Simulation summary

| crystal | system | method | remark | result |
|---|---|---|---|---|
| polar Pca2₁ Hf0.5Zr0.5O2 containing Cd on 9.38% of cation sites together with compensating O-site vacancies on 4.69% of O sites | fully relaxed Zr15Hf14Cd3O61 supercell, one special quasi-random structure | HSE06 | the polar phase is strongly distorted; a more distorted form of the stress-free polar phase is lower; linear only in small fields | tr(ε^S)/3 (static, relative) 30.1; clamped static relative permittivity along a (long axis) 22.8; clamped static relative permittivity along b 28.0; κ along the polar axis c (static, fixed strain) 39.4 |
| Ca+Nb co-substituted ZrO2 with the tetragonal P42/nmc structure (cation-site fractions: 3.12% Ca, 6.25% Nb) | fully relaxed Zr29Nb2CaO64 supercell, one special quasi-random structure | PBEsol | the same calculation in r2SCAN+rVV10 missed its lab check | tr(ε^S)/3 (static, relative) 46.0; lowest principal static dielectric constant at constant strain 22.1; intermediate principal component of the static permittivity tensor (clamped) 55.7; highest principal static relative permittivity at constant strain 60.1 |